Computed values

We ran r2SCAN+rVV10 on LiCaF3 [R3c] and found that its theoretical band gap is 8.26 eV. We ran PBE on CaY2As2Br2 [R-3m] and found that its theoretical band gap is 1.09 eV. We ran PBE on orthorhombic Cs3TeI [Pnma] and found that its theoretical band gap is 1.76 eV. We ran HSE06 on rhombohedral Ca3N2 [R-3c] and found that its theoretical band gap is 1.74 eV. When Ca3N2 (α, anti-bixbyite, Ia-3) is measured, the band gap is 1.55 eV. When orthorhombic As2O5 is calculated with an optimally tuned hybrid with spin-orbit coupling, the theoretical band gap is 4.82 eV. We ran HSE06 on tetragonal Ca3BN3 [P4/mmm] and found that its theoretical band gap is 1.43 eV. We ran HSE06 on rhombohedral KCrS2 [R-3m] and found that its theoretical band gap is 2.47 eV. We ran r2SCAN+rVV10 on trigonal Pb2Bi2Te4S [P-3m1] and found that its theoretical band gap is 0.79 eV.